Computed values

1. one rhenium atom on an unsupported 1H-phase MoS2 monolayer with one sulfur vacancy on the upper side: RPBE on r²SCAN+rVV10 geometries (remark: the same calculation in r2SCAN+rVV10 missed its lab check) energy at the through-sheet saddle point with respect to an adatom on the defect-free sheet 0.67 eV
2. one Re atom on free-standing monolayer 1H-WS2 with one W vacancy: RPBE on r²SCAN+rVV10 geometries (remark: the same calculation in r2SCAN+rVV10 missed its lab check) lowest-energy-site energy with respect to an adatom on the pristine monolayer -10.98 eV